{"compound": "In2Sc3Y2N7", "space_group": "R3m", "system": "lutetium substitutional on scandium (site 3 of 3), 1 out of 9", "method": "optB88-vdW", "calculated widest gap in the density of states around E_F [eV]": 0.710, "calculated occupied-unoccupied gap [eV]": 0.710}
{"compound": "InMoMg2O6", "space_group": "R3", "system": "beryllium substitutional on magnesium (site 1 of 2), 1 out of 8", "method": "r²SCAN", "calculated widest gap in the density of states around E_F [eV]": 2.189, "calculated occupied-unoccupied gap [eV]": 0.000}